DFT results

crystal, symmetry, method, result
monoclinic calcium lead tin chloride Ca2PbSnCl8, P2/m, r²SCAN+rVV10, electron mass (along b) 0.36 m_e; electron mass (at 11° from c) 0.94 m_e; electron mass (at 11° from the normal to the bc plane) 6.0 m_e
cubic lanthanum copper aluminum oxide La4CuAl3O12, Im-3m, DFT (r2SCAN), energy above hull 37 meV/atom; cohesive energy 6.47 eV/atom; density 6.72 g/cm³
Cr2Ni9Sn, P4/mmm, DFT (r2SCAN), field gradient Vzz (Cr) 0.01 ×10²¹ V/m²; field gradient Vzz (Sn) 1.21 ×10²¹ V/m²; field gradient's asymmetry (Sn) 0.00
triclinic C6H20CuN4O6, P-1, hybrid DFT (HSE06), calculated least direct gap 4.56 eV